First-principles data

| crystal | symmetry | case | functional | remark | result |
|---|---|---|---|---|---|
| C (carbon) | Fd-3m | substitutional sulfur, charge -1, spin 1/2, about C2v symmetry, nucleus: C with 3 C at 1.44 to 1.54 Å and 1 S at 1.71 Å, 1.71 Å from the atom with the most spin, mean of 2 alike | r2SCAN on HSE06 geometries | probably depends on the cell's size; in a test radical the isotropic part was over 25% off the all-electron value | isotropic ¹³C hyperfine coupling a 12.4 MHz; axial ¹³C hyperfine coupling b (A∥ = a + 2b) 2.05 MHz |
| 3C-carborundum | - | copper at the silicon position, 3C polytype, charge -1, spin 1, about C3v symmetry, nucleus: C with 4 Si at 1.88 to 1.90 Å, 4.77 Å from the atom with the most spin, mean of 6 alike | DD-PBE0 on HSE06 geometries | - | isotropic ¹³C hyperfine coupling a 6.47 MHz; axial ¹³C hyperfine coupling b (A∥ = a + 2b) 1.70 MHz; net spin on the atom (in its Voronoi cell) 0.030 electrons |